Computed values

According to r2SCAN+rVV10, LiGeBO₄ (No. 82) has a K0 of 101 GPa.